Q: What does DFT (LDA) give for CuPt-ordered InSb₀.₅As₀.₅ (remark: doubtful)?
A: The density of states within about 0.2 eV of the Fermi level is 0.030 states/eV per atom.

Task: estimate the DFT (r2SCAN) result for HfZr2N3 (P-3m1) (+0.5% uniaxial strain along [11-20]).
Answer: density of states within about 0.4 eV of the Fermi level 0.250 states/eV per atom, energy relative to the unstrained cell 0.417 meV/atom and uniaxial stress, positive in tension 2.292 GPa